Simulation summary

When grain-boundary diffusion of Cl in the fcc Rh Σ5 (001) twist boundary is calculated with PBEsol (remark: the same calculation in r2SCAN missed its lab check; may depend on the cell's width), the migration barrier of the Cl interstitial or interstitialcy (along [310]) is 1.43 eV and the migration barrier of the Cl interstitial or interstitialcy (along [-130]) is 1.43 eV.